Computed values

Q: What does DFT-PBEsol give for a (11-20) slab of Cr2ZnC in R-3m (thickness t = 8.4 Å)?
A: The work function Φ is 4.11 eV.

Task: estimate the DFT (LDA) result for a (11-20) slab of Cu3Sn in P63/mmc (thickness t = 11.0 Å).
Answer: work function Φ 4.69 eV

Q: What does HSE12s give for a film with its surfaces parallel to the (001) planes of PtNi2 (thickness ≈ 11 Å) (remark: doubtful: the cells may be in different spin or electronic states, so their differences needn't come from the stated change)?
A: The work function Φ is 4.63 eV.

Task: estimate the DFT-r2SCAN result for a (100) slab of BaSrGe3 in Cmcm (thickness t = 9.7 Å).
Answer: work function Φ 3.11 eV

Q: What does DFT-HSE06 give for a (010) slab of Mg2NiGa3 in Cmcm (thickness t = 8.5 Å)?
A: The work function Φ is 3.90 eV.

Task: estimate the DFT (LDA) result for the (100) surface of MgPt2Al in I4/mmm (10.2 Å film).
Answer: work function Φ 4.70 eV

Q: What does rVV10 give for an isolated sheet of NbPtS2Se2 in Pm (thickness 1 layer) (remark: doubtful)?
A: The work function Φ is 5.26 eV.

Q: What does DFT-r2SCAN give for a (101) film of La3Ti2N6 (about 8 Å thick (on the ordered crystal's own axes))?
A: The work function Φ is 4.08 eV.